scheelite-type YVO₄, scandium-on-vanadium substitution, substitution level 1/4 / r²SCAN / cell length c 11.18 angstrom / mean distance between the dopant and its 4 nearest neighbours 2.005 angstrom / ΔV/V (per-atom volumes) 3.433 %